Formula, Symmetry, Theory, Bulk elastic modulus [GPa]
Ti3PtAl2N, Fd-3m, r2SCAN, 187
MgRh6Si4, P-6m2, r2SCAN, 214
Ca4Al5Si6, Cmc2_1, r2SCAN, 62
Ti2Nb3B6, Cmmm, r2SCAN, 259